First-principles data

MgZn4SSe4 [R3m], neutral Se vacancy (site 1 of 4), 30-atom cell / r2SCAN / mean outward shift of the defect site's first shell of neighbours -0.345 Å / largest shift of a host atom 0.397 Å
Sr4Se3S [Pm-3m], neutral S vacancy, 32-atom cell / r2SCAN / mean outward shift of the defect site's first shell of neighbours 0.045 Å / largest shift of a host atom 0.045 Å
LiCl [#71], neutral Cl-site vacancy, 54-atom simulation cell, +1.5% equibiaxial strain parallel to (110) / PBEsol / mean outward shift of the defect site's first shell of neighbours -0.014 Å / largest shift of a host atom 0.017 Å
HgZn$_{5}$Se$_{6}$ [#6], neutral Se-site vacancy (site 3 of 6), cell size N$_{atoms}$ = 24 / r2SCAN / mean outward shift of the defect site's first shell of neighbours -0.172 Å / largest shift of a host atom 0.960 Å
Ga$_{5}$AlN$_{6}$ [#157], neutral Ga-site vacancy (site 1 of 2), cell size N$_{atoms}$ = 36 / PBEsol / mean outward shift of the defect site's first shell of neighbours 0.196 Å / largest shift of a host atom 0.197 Å
Sn$_{4}$Si$_{4}$C$_{5}$Ge$_{3}$ [#6], neutral Si-site vacancy (site 2 of 4), cell size N$_{atoms}$ = 32 / r2SCAN / mean outward shift of the defect site's first shell of neighbours 0.084 Å / largest shift of a host atom 2.130 Å
GaAlBi2 [P-4m2], neutral Bi-on-Ga antisite, 32-atom cell / PBE / mean outward shift of the defect site's first shell of neighbours 0.291 Å / largest shift of a host atom 0.291 Å
HfZrTi2O8 [Pm], neutral Zr-on-Ti antisite (site 1 of 2), 24-atom cell / PBE / mean outward shift of the defect site's first shell of neighbours 0.099 Å / largest shift of a host atom 0.485 Å
GaP, neutral P-site vacancy, cell size N$_{atoms}$ = 32 / PBEsol / mean outward shift of the defect site's first shell of neighbours -0.190 Å / largest shift of a host atom 0.190 Å
β-Si3N4 [P63/m], neutral Si vacancy, 28-atom cell / PBEsol / mean outward shift of the defect site's first shell of neighbours 0.106 Å / largest shift of a host atom 0.155 Å
GeSi3C3Sn [P3m1], neutral C vacancy (site 2 of 3), 32-atom cell / PBEsol / mean outward shift of the defect site's first shell of neighbours -0.269 Å / largest shift of a host atom 1.312 Å
ZrTe2 [P-3m1], neutral Zr vacancy, 27-atom cell / PBE+D3(BJ) / mean outward shift of the defect site's first shell of neighbours -0.117 Å / largest shift of a host atom 1.038 Å
BiSb$_{3}$Se$_{3}$Te$_{3}$ [#6], neutral Te-site vacancy (next to 1 Bi and 2 Sb), cell size N$_{atoms}$ = 40 / PBE+D3(BJ) / mean outward shift of the defect site's first shell of neighbours -0.208 Å / largest shift of a host atom 0.672 Å
SnSi$_{4}$Ge$_{5}$ [#8], neutral Ge-site vacancy (site 5 of 5), cell size N$_{atoms}$ = 30 / PBE / mean outward shift of the defect site's first shell of neighbours -0.489 Å / largest shift of a host atom 1.985 Å
Cd$_{3}$SeTe$_{2}$ [#156], neutral Cd antisite on the Se site, cell size N$_{atoms}$ = 24 / PBE / mean outward shift of the defect site's first shell of neighbours 0.174 Å / largest shift of a host atom 0.388 Å
MoSeTe [P-6m2], neutral Te-on-Se antisite, 24-atom cell / rev-vdW-DF2 / mean outward shift of the defect site's first shell of neighbours 0.049 Å / largest shift of a host atom 0.050 Å
Ga$_{4}$SeS$_{3}$ [#156], neutral S-site vacancy (site 1 of 3), 32-atom simulation cell, -0.8% equibiaxial strain parallel to (0001) / rev-vdW-DF2 / mean outward shift of the defect site's first shell of neighbours -0.160 Å / largest shift of a host atom 0.162 Å
PtSSe [#12], neutral Se-site vacancy, cell size N$_{atoms}$ = 36 / PBE+D3(BJ) / mean outward shift of the defect site's first shell of neighbours -0.026 Å / largest shift of a host atom 0.085 Å
WTaS3Se [P3m1], neutral S-on-W antisite, 24-atom cell / r2SCAN+D3(BJ) / mean outward shift of the defect site's first shell of neighbours 0.084 Å / largest shift of a host atom 0.159 Å
NbSSe [Pm], neutral Nb vacancy (next to 4 S and 2 Se), 36-atom cell / r2SCAN+D3(BJ) / mean outward shift of the defect site's first shell of neighbours -0.008 Å / largest shift of a host atom 0.685 Å
GeSi4C [P3m1], neutral Si vacancy (site 3 of 4), 24-atom cell / r2SCAN / mean outward shift of the defect site's first shell of neighbours 0.273 Å / largest shift of a host atom 0.470 Å
Ga7As3Sb4 [P1], neutral Ga vacancy (site 4 of 7), 28-atom cell / r2SCAN / mean outward shift of the defect site's first shell of neighbours -0.274 Å / largest shift of a host atom 0.310 Å
Nb$_{2}$MoN$_{3}$ [#63], neutral Nb-site vacancy, cell size N$_{atoms}$ = 36 / r2SCAN / mean outward shift of the defect site's first shell of neighbours 0.102 Å / largest shift of a host atom 0.112 Å
SnO$_{2}$ [#65], neutral O-site vacancy (site 1 of 2), 24-atom simulation cell, -2.4% equibiaxial strain parallel to (110) / PBE / mean outward shift of the defect site's first shell of neighbours -0.108 Å / largest shift of a host atom 0.129 Å